Calculated properties

With optB88-vdW//PBE0-D3(BJ), we obtain for the gas-phase reaction Rh(acac)(cod) → Rh(CH3)(cod) + CH3C(O)CHCO (acac: acetylacetonate, cod: 1,5-cyclooctadiene) (remark: not checked against measurements) a reaction enthalpy Δ$_{r}$H at T = 298 K of 287.9 kJ mol⁻¹.

With r2SCAN on r2SCAN+rVV10 geometries, we obtain for a surface Hf atom (bonded to 7 O; 1.9 Å below the adsorbate-free surface's top heavy atom) beside reacted ClF3 (split into ClF2 (on Hf) and F (on Hf)) on (-111)-oriented monoclinic HfO$_{2}$ after surface hydroxylation (2.3 × 10¹⁴ terminal and 2.3 × 10¹⁴ bridging OH groups/cm²) (coverage 0.76 × 10¹⁴ cm⁻²) (remark: other products may be lower) a Hf Bader charge (ground state) of 2.64 e and a Bader charge of Hf with the core hole (hole charge included) of 2.79 e.

With DFT-r2SCAN, we obtain for an O vacancy near the interface of amorphous Al2O3 on amorphous In3GaZn2O8 (5.2 Å into the amorphous Al2O3 from interface 1, total charge +2, reaction: H in the O vacancy + H on a nearby anion → the vacancy + H2) (remark: one path at one site in one model; may include a change elsewhere in the stack; only H's modes are counted; not checked against measurements) a ΔE$_{ZPE}$‡ (forward, H) of -0.134 eV, a zero-point energy correction to the forward activation energy, with deuterium of -0.095 eV, a change in reverse barrier height due to zero-point energy, H case of -0.019 eV, a ΔZPE of the reverse barrier with deuterium of -0.014 eV, a ZPE correction to the reaction energy (H) of -0.114 eV and a difference in zero-point energy between products and reactants, with deuterium of -0.081 eV.

Calculations on MoNCl$_{2}$ adsorbed on the Mo/N-terminated (001) surface of β-Mo$_{2}$N with r2SCAN+rVV10//rev-vdW-DF2 (remark: the same calculation in rev-vdW-DF2 missed its lab check) yield a formation energy relative to Mo(s), HCl(g), NH$_{3}$(g) and H$_{2}$(g) of -3.18 eV.

With r2SCAN+rVV10, we obtain for the removal of one surface atom as In(g) on bare InP(110) (1.47 nm² cell) (remark: not checked against measurements; an upper bound) an energy required for removal at the least strongly held site found, any ligands being taken from the surface of 5.54 eV.

With PBEsol + transition-state theory with r2SCAN vibrations, we obtain for Al3Lu (space group Pm-3m) (stoichiometric crystal) (remark: the same calculation in r2SCAN missed its lab check on diffusion in compounds; a lower path may exist) an Arrhenius activation energy of the mass-transport diffusion coefficient of complete formula units (not a tracer coefficient) at 300 °C of 4.32 eV, a common logarithm of the net-transport formula-unit diffusivity (not a tracer diffusivity) in cm²/s at 100 °C of -54.7, a common logarithm of the net-transport formula-unit diffusivity (not a tracer diffusivity) in cm²/s at 300 °C of -34.4 and a common logarithm of the net-transport formula-unit diffusivity (not a tracer diffusivity) in cm²/s at 400 °C of -28.7.

With a mean-field microkinetic model on RPBE//rev-vdW-DF2 (worse than guessing on published processes), we obtain for the three-pulse thermal ALD process for CoAl with CoH(PF$_{3}$)$_{4}$ first, AlI$_{3}$ second and H$_{2}$ third on Al- and Co-co-terminated CoAl(110) (doses: 10 Pa for 2 s then 100 Pa for 10 s then 100 Pa for 10 s, with 5 s purges) (remark: this model missed its lab check; growth from the precursor alone may be false; no growth of CoAl; that may be false, as this functional puts deposition too far uphill) a net per-cycle Al growth at 100 °C of 0.00 atoms/nm², a net per-cycle Co growth at 100 °C of 0.00 atoms/nm², a net per-cycle Al growth at 200 °C of 0.00 atoms/nm², a net per-cycle Co growth at 200 °C of 0.00 atoms/nm², a net per-cycle Al growth at 300 °C of 0.00 atoms/nm² and a net per-cycle Co growth at 300 °C of 0.00 atoms/nm².

With r2SCAN+rVV10, we obtain for (2,4-dimethylpentadienyl)(ethylcyclopentadienyl)ruthenium adsorbed on amorphous SiO2 with 4.1 F per nm² (molecular adsorption, coverage 0.69 nm⁻²) (remark: one small patch, and a learned potential made the glass; the surface is metastable, as it has a lower form) a surface deformation energy of 0.04 eV, an energy cost of distorting the adsorbate from its free geometry to its adsorbed geometry of 0.03 eV, an interaction term of the adsorption energy, with adsorbate and surface in their deformed geometries of -0.80 eV and an E$_{ads}$,nl (nonlocal dispersion part of the adsorption energy) of -0.61 eV.

With PBEsol on HSE06 geometries, we obtain for a Si dangling bond (backed by three C) with added F (charge 0; 0.2 Å into the 4H-SiC from the interface; nearest its centre are F at 0.8 Å, Si at 0.8 Å and C at 2.2 Å) in a stack of 4H-SiC(11-20) with an overlayer of SiO$_{2}$ (remark: atoms' shifts narrowly missed their lab check; one small model of the interface) a defect-induced initial-state Si 2p core-level shift for one atom 3.0 Å from the defect center of 0.04 eV, a defect-induced ΔE$_{B}$(Si 2p) (initial state, averaged over 2 atoms 3.1 Å from the defect center, lower of 2 distinct values there) of 0.01 eV, an initial-state Si 2p BE shift due to the defect for the atom with the higher of 2 distinct values 3.1 Å from its center of 0.06 eV, a defect-induced initial-state O 1s core-level shift for one atom 3.1 Å from the defect center of -0.03 eV, a defect-induced initial-state C 1s core-level shift for one atom 3.2 Å from the defect center of -0.03 eV and a defect-induced initial-state O 1s core-level shift for one atom 3.2 Å from the defect center of -0.23 eV.

With HSE06-D3(BJ)//r2SCAN+rVV10, we obtain for the reaction Mo(cht)(CO)3 → Mo(cht)(CO)2* + CO (Mo(cht)(CO)3 = tricarbonyl(cycloheptatriene)molybdenum) at a full inhibitor layer of ethanol (bound by EtOH + OH* → C2H5O* + H2O; 5.4 per nm²), less one molecule per cell, on amorphous Al2O3 with 7.2 OH per nm² (1.11 nm² cell) (remark: not checked against measurements; from a constrained structure, not a true saddle; one patch of a glass that a learned potential made; the slab has a lower form) an apparent barrier (transition state vs. separated reactants) of 2.37 eV, a reaction barrier from the adsorbed state of 3.32 eV and a transition-state destabilization by the inhibitor (positive if raised), inhibited minus uninhibited surface at their respective best sites of 2.10 eV.

Calculations on the gas-phase dissociative electron attachment e⁻ + AlHEt → AlH + C2H5⁻ with B2GP-PLYP-D3(BJ)//ωB97X-D3(BJ) (remark: not checked against measurements) yield a thermochemical onset at 0 K of 2.06 eV.

Calculations on dissociation of adsorbed CO into adsorbed C and O atoms on the Ni/Si-terminated NiSi(111) surface with RPBE//rev-vdW-DF2 (remark: not checked against measurements; the surface itself rearranges) yield a reaction energy for separately adsorbed reactants and products of -0.68 eV.